Computed values

## diamond cubic elemental silicon (Fd-3m, cubic), Cd_i center, charge +1, spin 1/2, about Td symmetry, nucleus: Si with 4 Si at 2.35 Å, 9.73 Å from the atom with the most spin, mean of 12 alike
DD-PBE0 on HSE06 geometries results
remark: this charge is never the stable one; probably depends on the cell's size
integrated spin magnetization in the atom's Voronoi volume: 0.005 electrons

## 4H-carborundum, H_i–Cl_C center, 4H polytype, charge +1, spin 1/2, on the quasi-cubic site of C, about C1 symmetry, nucleus: Si with 3 C at 1.83 Å, 1 Cl at 2.51 Å and 2 Si at 2.61 to 2.62 Å, with the most spin
DFT-HSE06 results
integrated spin magnetization in the atom's Voronoi volume: 0.347 electrons
spin-up minus spin-down s occupation in the atom's PAW sphere: 0.017 electrons
p-orbital spin population in the atom's PAW sphere: 0.148 electrons
d-orbital spin population in the atom's PAW sphere: 0.012 electrons